{"formula": "(112̄0) PbGeCSi surface", "sg": "P3m1", "case": "film 5.7 angstroms in thickness", "xc": "DFT-PBEsol", "specific surface energy [J m⁻²]": 0.9}